Computed values

Crystal  System  Theory  H–H distance (bond formed in the reaction) [Å]  H–H Mayer bond order (bond formed in the reaction)
the reactant complex of the gas-phase reaction MoH2Cp2 + Si(NH2)(OSiH3)3 → MoH(NHSi(OSiH3)3)Cp2 + H2  singlet; second reactant: a molecular model of an amino group on oxide; surface modeled: silicon oxynitride  ωB97X-D3(BJ)  2.09  0.03